Simulation summary

According to r²SCAN, LaP3O9 (Cc) has a number of electrons in occupied 2p states per O atom of 4.9 and a centroid of the occupied O 2p PDOS (E_VBM = 0) of -2.55 eV.

According to r²SCAN, SrCu5P3 (Cmcm) has an imaginary part of the interband dielectric function at 3 eV of 13 and an imaginary part of the interband dielectric function at 5 eV of 8.4.